a shorted capacitor of tetragonal (P4mm) KNbO3 (001) between VO2-ended SrVO3(001) electrodes, 17 cation planes thick, ending in KO, cubic perovskite SrVO3 strained to fit the film, abrupt single-domain model, at the interface that the polarization points toward by r²SCAN+rVV10 (remark: not checked against measurements) -> number of contacts per unit area between film K and electrode V atoms 25.4 per nm², shortest contact distance between film K and electrode V atoms 3.38 Å, interatomic distance averaged over K(film)···V(electrode) contacts 3.38 Å, number of contacts per unit area between film K and electrode Sr atoms 6.3 per nm², d_min(K_film–Sr_electrode) 3.68 Å, interatomic distance averaged over K(film)···Sr(electrode) contacts 3.68 Å